We ran MACE-MPA-0 (machine-learned potential) on orthorhombic MoW5Ta (Fmm2) and found that its volume per atom is 16.3 Å3/atom.